Computed values

Compound; Symmetry; Case; Method; Theoretical electronic band gap [eV]
SnPtS4; C2/m; sheet, 1 layer; PBE0@PBE; 2.75